Computed values

| Compound | Symmetry | Case | Functional | Result |
|---|---|---|---|---|
| La2NiAl8 | P4/mmm | [001], [110] shear strain component = +1.12% | GGA-PBE | electronic DOS in a window of about ±0.4 eV centered on the Fermi energy 0.401 states/eV per atom; ΔE vs. the undeformed cell 0.343 meV atom⁻¹; shear stress σs 0.486 GPa |
| ScHfCo2 | Pm-3m | - | GGA-PBEsol | electronic DOS in a window of about ±0.4 eV centered on the Fermi energy 0.679 states/eV per atom; spin polarization P close to the Fermi level 8.29 %; largest local spin magnetic moment μ_spin 0.538 μB |
| Ti2V3MoN6 | P3m1 | pressurized to 5 GPa | r²SCAN | electronic DOS in a window of about ±0.4 eV centered on the Fermi energy 0.660 states/eV per atom |
| In8WSSe6 | P3m1 | pressurized to 1.5 GPa | optB88-vdW | electronic DOS in a window of about ±0.4 eV centered on the Fermi energy 0.270 states/eV per atom |